Calculated properties

Compound  Symmetry  Case  Method  E_vac − EF [eV]
Ta5Ru3(1 1 0)  No. 123  6.7 Å thick  HISS  4.66
CaLa2Zn(1 1 0)  No. 99  7.7 Å thick  rev-vdW-DF2  2.92